First-principles data

| compound | symmetry | theory | mean atomic volume [A^3/atom] |
|---|---|---|---|
| NiCr3O6 | I41/amd | r2SCAN+U | 10.8 |